First-principles data

Crystal & Space group & Theory & Result \\
\hline
GdZn3N3 & P63/mmc & r2SCAN & energy above hull 0.0 meV/atom; cohesive energy 3.83 eV/atom; density 7.49 g/cm³ \\
Ba5Sr2In5 & R-3m & r2SCAN & states at the Fermi level per eV per atom of its element (Ba 5d) 0.52; states at the Fermi level per eV per atom of its element (Sr 4d) 0.64; states at the Fermi level per eV per atom of its element (In 5s) 0.037; states at the Fermi level per eV per atom of its element (In 5p) 0.69 \\
Hf2PdPt9 & P4/mmm & r2SCAN & mean Bader charge (Hf) 2.00 e; mean Bader charge (Pd) 0.12 e; mean Bader charge (Pt) -0.46 e \\
La4Zn3O9 & Pnma & r2SCAN & mean Bader basin volume (La) 18.5 Å³; mean Bader basin volume (Zn) 9.3 Å³; mean Bader basin volume (O) 13.4 Å³ \\